Simulation summary

## cubic Ag₃In₂V₃O₁₂ (silver indium vanadium oxide) in Ia3̄d, no. 230
r2SCAN+U results
bulk modulus B: 93 GPa

## ThMgAsN in R-3m
r2SCAN meta-GGA results
bulk modulus B: 81 GPa

## orthorhombic Ti₂CuAl₅ intermetallic in Pmmm, no. 47
DFT (PBEsol) results
bulk modulus B: 120 GPa

## cubic Ra₂HgSn intermetallic in Fm3̄m, no. 225
r2SCAN meta-GGA results
bulk modulus B: 25 GPa